Simulation summary

Hf<sub>2</sub>WSi<sub>2</sub> (hafnium tungsten silicide) (P4/mbm, #127) / SevenNet-l3i5 (machine-learned potential) / incompressibility: 169 GPa
BaZnSeS (P2/m) / DFT (r2SCAN) / incompressibility: 27 GPa